Calculated properties

compound  symmetry  system  method  remark  result
BiSbTe₃  -  Sn_Sb in a sheet, substituted fraction x = 1/4  PBEsol+D3  doubtful: the moment doesn't fit the electron count, so bands are partly filled on this k-mesh  total spin moment m_s of the cell 0.768 μ_B; maximum site-projected spin moment 0.109 μ_B
γ-nickel  -  Cu_Ni, substituted fraction x = 1/27  DFT (r2SCAN)  doubtful  total spin moment m_s of the cell 17.65 μ_B
ZrTi3O8  Cmmm  Bi substituting for Ti (site 1 of 2), 1 in 6  DFT-PBE  doubtful  total spin moment m_s of the cell 0.496 μ_B; maximum site-projected spin moment 0.111 μ_B
RbPb₂PBr₂  P6̄m2  Ge_P, substituted fraction x = 1/4  DFT (LDA)  doubtful: the moment doesn't fit the electron count, so bands are partly filled on this k-mesh  total spin moment m_s of the cell 0.529 μ_B; maximum site-projected spin moment 0.031 μ_B
lithium niobite (LiNbO₂)  P6₃/mmc  Ti_Nb, (0001)-oriented, in-plane biaxial strain of +1%, 1 of 8 sites doped  DFT (r2SCAN)  doubtful  total spin moment m_s of the cell 0.360 μ_B; maximum site-projected spin moment 0.163 μ_B
VCoSi  F-43m  Pd substituting for Co, 12.5% Pd  B3LYP  doubtful  total spin moment m_s of the cell 0.000 μ_B; maximum site-projected spin moment 0.004 μ_B
Ge3Si11  Cm  neutral Ge vacancy (site 3 of 3), 56-atom cell  hybrid DFT (HSE06)  -  total spin moment m_s of the cell 0.001 μ_B; maximum site-projected spin moment 0.000 μ_B
WSBr  F4̄3m  Re_W, substituted fraction x = 1/8  hybrid DFT (HSE06)  doubtful  total spin moment m_s of the cell 0.000 μ_B; maximum site-projected spin moment 0.000 μ_B
lithium orthotitanate (Li₄TiO₄)  Cmcm  In_Ti, substituted fraction x = 1/4  DFT-PBEsol  -  total spin moment m_s of the cell 1 μ_B; maximum site-projected spin moment 0.188 μ_B
ferroelectric lithium metatantalate  -  Ti_Ta, substituted fraction x = 1/8  r²SCAN+D3(BJ)  -  total spin moment m_s of the cell 1 μ_B; maximum site-projected spin moment 0.137 μ_B
ordered Ga₀.₅Al₁.₅O₃  R3  Zn_Al (site 1 of 3), substituted fraction x = 1/12  RPBE+D3  -  total spin moment m_s of the cell 1 μ_B; maximum site-projected spin moment 0.114 μ_B
stannous oxide (SnO)  Pmn2₁  Cl_O, substituted fraction x = 1/16  PBE+D3(BJ)  doubtful: the moment doesn't fit the electron count, so bands are partly filled on this k-mesh  total spin moment m_s of the cell 0.556 μ_B; maximum site-projected spin moment 0.030 μ_B
Cs₄PCl  Pmc2₁  neutral V_Cl, calculated in a cell of 24 atoms  DFT-PBE  -  total spin moment m_s of the cell 0.978 μ_B; maximum site-projected spin moment 0.022 μ_B
ordered Hf₀.₅Zr₀.₂₅Ti₀.₂₅O₂  C222  N_O (next to 1 Hf, 1 Ti and 1 Zr), substituted fraction x = 1/32  RPBE  -  total spin moment m_s of the cell 1 μ_B; maximum site-projected spin moment 0.676 μ_B
WSiO₄  I4̄m2  Sb_W, substituted fraction x = 1/4  DFT-PBEsol  -  total spin moment m_s of the cell 1.001 μ_B; maximum site-projected spin moment 0.616 μ_B
sulphur (S)  P3₁21  As_S, (0001)-oriented, in-plane biaxial strain of +1.5%, 1 of 24 sites doped  revPBE  -  total spin moment m_s of the cell 1 μ_B; maximum site-projected spin moment 0.239 μ_B